DFT results

DFT-PBE run on Ga2NP in P3m1 finished: mean density of states in a window of roughly ±0.2 eV centred on EF = 0.083 states/eV per atom
DFT-PBE run on Pd2GeSi(010) surface in Pmc21, slab thickness = 12.3 Å finished: mean density of states in a window of roughly ±0.2 eV centred on EF = 0.458 states/eV per atom